First-principles data

Formula, Symmetry, Functional, Remark, Result
monoclinic YSbS3, "P21/m, No. 11", HSE06 + spin-orbit coupling, -, intrinsic conductivity normalised by the scattering time τ along the axis of highest σ at 900 K 0.0041 ×10¹⁸ per Ω m s; undoped electrical conductivity over relaxation time along the second principal axis at 900 K 0.0015 ×10¹⁸ per Ω m s; smallest eigenvalue of the σ/τ tensor at zero doping and 900 K 0.00078 ×10¹⁸ per Ω m s
Ba2ZnZrS5, Cmc21, r²SCAN + spin-orbit coupling, "The undoped crystal's own electrons and holes change the coefficient by 10 μV/K or more up to 10¹⁸ per cm³ at 900 K, and the second set's often at heavier doping and lower temperature too. Those values hang on the gap, and on giving electrons and holes the same relaxation time. r2SCAN usually makes a gap too narrow. HSE06 gives these bands a gap of 1.78 eV", σaa/τ at zero doping and T = 600 K 9.9e-05 ×10¹⁸ per Ω m s; σaa/τ at zero doping and T = 900 K 0.010 ×10¹⁸ per Ω m s; undoped electrical conductivity over relaxation time along the b axis at 600 K 9.2e-06 ×10¹⁸ per Ω m s; undoped electrical conductivity over relaxation time along the b axis at 900 K 0.00069 ×10¹⁸ per Ω m s; ratio of c-axis electrical conductivity to relaxation time at 600 K without doping 3.4e-05 ×10¹⁸ per Ω m s; ratio of c-axis electrical conductivity to relaxation time at 900 K without doping 0.0031 ×10¹⁸ per Ω m s
orthorhombic CaSnSeS, "Pmm2, No. 25", HSE06 + spin-orbit coupling, -, σaa/τ at zero doping and T = 300 K 0.051 ×10¹⁸ per Ω m s; σaa/τ at zero doping and T = 600 K 0.46 ×10¹⁸ per Ω m s; σaa/τ at zero doping and T = 900 K 1.3 ×10¹⁸ per Ω m s; undoped electrical conductivity over relaxation time along the b axis at room temperature 0.068 ×10¹⁸ per Ω m s; undoped electrical conductivity over relaxation time along the b axis at 600 K 0.63 ×10¹⁸ per Ω m s; undoped electrical conductivity over relaxation time along the b axis at 900 K 1.8 ×10¹⁸ per Ω m s
orthorhombic YPdAs, "Pnma, No. 62", r²SCAN + spin-orbit coupling, "The undoped crystal's own electrons and holes change the coefficient by 10 μV/K or more up to 10¹⁹ per cm³ at 300 K, up to 10²⁰ at 600 K and up to 10²⁰ at 900 K, and the second set's often at heavier doping and lower temperature too. Those values, of which some even have their sign reversed, hang on the gap, and on giving electrons and holes the same relaxation time. r2SCAN can close a real gap. HSE06 gives these bands a gap of 0.02 eV", ratio of c-axis electrical conductivity to relaxation time at room temperature without doping 2.3 ×10¹⁸ per Ω m s; ratio of c-axis electrical conductivity to relaxation time at 600 K without doping 6.4 ×10¹⁸ per Ω m s; ratio of c-axis electrical conductivity to relaxation time at 900 K without doping 11 ×10¹⁸ per Ω m s